Formula  Symmetry  System  Method  Remark  Result
AuPb2Sn2  Aea2  (100) surface, 13.9 Å film  GGA-PBE  -  work function 3.89 eV
oP10-FeB4  -  (010) surface plane, 7.9 Å thick  r²SCAN  doubtful: it includes the strain energy of another functional's geometry  surface energy 3.70 J/m2